According to r2SCAN+rVV10, the PtSe2/Al2Se3 heterobilayer with polar α-In2Se3-type Al2Se3 (1×1 on 1×1 cells, the polar layer strained to fit) (remark: not checked against measurements) has a biaxial strain of the α-In2Se3-type Al2Se3 layer of -1.62 %, a lone α-In2Se3-type Al2Se3 layer potential step magnitude on this lattice of 1.996 V and an isotropic in-plane strain imposed on the PtSe2 layer of 0.00 %.